At the r²SCAN+rVV10 level, Co2S2BrCl (Pmm2, #25) shows a calculated band gap of 0.15 eV. At the HSE06 level, Cs2In3 (I4/mmm, #139) shows a calculated band gap of 0.18 eV. At the rev-vdW-DF2 level, BaMg2Sb2 (P-3m1, #164) shows a calculated band gap of 0.90 eV. According to r2SCAN, half-Heusler MgPdSb has a calculated band gap of 0.00 eV.